Calculated properties

LaFeCoB₂ (space group No. 119); r2SCAN meta-GGA; quadrupole coupling size (B) 1.10 MHz; highest NQR line (B) 0.556 MHz
potassium nonachlorodimolybdate(III) (space group No. 176); r2SCAN+U+rVV10 shifted to the HSE06 gap; refractive index at long wavelengths 1.84; electronic permittivity 3.40; refractive index at 589 nm 1.89; birefringence at long wavelengths 0.031; birefringence at 589 nm 0.038; Abbe number 23
fcc scandium; r2SCAN meta-GGA; nearest neighbours (Sc–Sc) 3.30 Å
Pd₆PtSn₁₂ (space group No. 148); r2SCAN meta-GGA; plasma frequency 4.59 eV; rms Fermi velocity 7.11 ×10⁵ m/s; resistivity times mean free path 17.6 ×10⁻¹⁶ Ω m²; lowest plasma frequency 4.20 eV; highest plasma frequency 4.77 eV; resistivity times mean free path along best axis 16.6 ×10⁻¹⁶ Ω m²